Bis(ethylcyclopentadienyl)ruthenium adsorbed on a full inhibitor layer of acetylacetone (enol) (bound by Hacac → C5H7O2* + ½ H2; 2.5 per nm²) on bare Ru(0001) (1.57 nm² cell) was studied in rev-vdW-DF2//r2SCAN+rVV10 (remark: not checked against measurements), where its adsorption energy for molecular (undissociated) adsorption, negative if favourable equals -0.85 eV.
Within scalar-relativistic r2SCAN, the Ar–V pair (neutral atoms, isolated) (lowest-energy electronic state found) is found to have an energy gap between the two lowest electronic configurations found at 0.25 Å of 0.16 eV, an energy gap between the two lowest electronic configurations found at 0.3 Å of 0.28 eV, an energy gap between the two lowest electronic configurations found at 0.35 Å of 0.82 eV, an energy gap between the two lowest electronic configurations found at 0.4 Å of 0.19 eV, an energy gap between the two lowest electronic configurations found at 0.7 Å of 0.74 eV and an energy gap between the two lowest electronic configurations found at 0.8 Å of 0.21 eV.
Within DFT-HSE06, the carbon–antimony complex (C_i–Sb_Si) in silicon (Si) (charge 0, spin 1/2, about Cs symmetry, nucleus: Si with 3 Si at 2.35 to 2.37 Å and 1 Sb at 2.66 Å, 5.86 Å from the atom with the most spin) (remark: the isotropic part lacks core polarization) is found to have a smallest-magnitude principal value of the ²⁹Si hyperfine tensor of -82.7 MHz, an intermediate-magnitude principal value of the ²⁹Si hyperfine tensor of -83.2 MHz and a silicon-29 hyperfine interaction along the principal axis of strongest coupling of -115 MHz.
a stack of orthorhombic Hf0.5Zr0.5O2 between W(001) electrodes with 6.0 more O per nm² (interface 1) was studied in LAK (remark: one small model of the interface; the same calculation in HSE06 failed its lab check on electron barriers), where its valence band offset between the electrode Fermi level and the oxide VBM equals 3.31 eV.
Within DFT-r2SCAN, B on Si's site next to interstitial H in beta-Si3N4 in P63/m (charge 0, C1 symmetry, atom: the defect's B, with 3 N as neighbours) is found to have an Einstein frequency along the stiffest axis (all other atoms fixed) of 957 cm-1, an Einstein wavenumber along the intermediate principal axis (all other atoms fixed) of 890 cm-1 and an Einstein wavenumber along the softest principal axis (all other atoms fixed) of 551 cm-1.
Within DFT-PBEsol, the perovskite polymorph of BaSnO3 (I4/mcm phase, (001) film, biaxial strain of 0%) (remark: not checked against measurements; its symmetry isn't settled; a negative frequency is imaginary) is found to have a minimum Γ-point optical phonon wavenumber (20-atom cell, without LO/TO splitting) of -24 cm-1 and a highest long-wavelength optical phonon frequency (20-atom cell, no longitudinal-transverse splitting) of 736 cm-1.
one In atom on free-standing monolayer 1H-MoS2 with two S vacancies, one in each face and as close as they can be (at the transition state for passing through) was studied in r2SCAN+rVV10, where its absolute out-of-plane displacement from the sheet mid-plane equals 0.00 Å, its Bader charge on the In atom equals 0.23 e, its Hirshfeld spin moment of In equals 0.09 μ_B, its total spin moment of the cell equals 1 μ_B, its shortest In-Mo distance equals 2.54 Å and its energy required to deform the sheet equals 5.11 eV.
gaseous Ta(GeH3)Cl4 (name: tetrachloro(germyl)tantalum) was studied in ωB97M-V//ωB97X-D3(BJ), where its Ta 5d contribution to the orbital occupied by the extra electron at the optimized anion geometry equals 73 %, its Cl 3p contribution to the orbital occupied by the extra electron at the optimized anion geometry equals 20 %, its fraction of the relaxed anion's excess-electron orbital outside the occupied free-atom shells equals 6 % and its √⟨r²⟩ of the excess-electron orbital at the anion's equilibrium structure equals 1.7 Å.